Crystal; Case; Functional; Remark; log10 of the uptake rate ratio of W(110) to Ta2O5 at 150 °C; log10 of the uptake rate ratio of W(110) to Ta2O5 at 250 °C; log10 of the uptake rate ratio of W(110) to Ta2O5 at 350 °C
bare W(110) versus amorphous Ta2O5 with 4.7 OH per nm²; "initial uptake of tetrakis(dimethylamido)hafnium after the inhibitor aniline (100 Pa; a layer with a one-molecule gap in each cell wherever it stays), precursor at 10 Pa"; transition-state theory on r²SCAN+rVV10 (no better than guessing on published processes); "this method missed its lab check on sticking probabilities; first steps on ideal surfaces, not a film's selectivity; one patch of a glass that a learned potential made; the slab has a lower form; this approach missed its lab check on selectivity; uptake on Ta2O5 is rough; uptake on W(110) may be too high"; 0.0; 6.5; 7.2